[r²SCAN] La3Al2Si2 (space group C2/m): mean Bader charge on lanthanum atoms = 1.24 e, mean Bader charge on aluminum atoms = -0.24 e, mean Bader charge on silicon atoms = -1.62 e
[r²SCAN+rVV10] C12H11CdN5O6 (space group P-1): mean Bader charge on cadmium atoms = 1.36 e, mean Bader charge on carbon atoms = 0.26 e, mean Bader charge on oxygen atoms = -0.57 e, mean Bader charge on nitrogen atoms = -0.46 e, mean Bader charge on hydrogen atoms = 0.12 e